Calculated properties

a single F-for-O substitution in a low-density model of amorphous InGaZnO<sub>4</sub> at 5.53 g/cm³ (charge -1, as a fluoride ion, with two electrons trapped near it, with F bonded to Zn at 1.92 Å, Zn at 2.03 Å) was studied in r2SCAN (remark: a learned potential made the glass; in a larger cell the conduction band may take its electrons), where its wavenumber of the highest harmonic normal mode of the defect in a frozen host equals 391 1/cm and its net charge on that F (Bader partitioning) equals -0.77 e.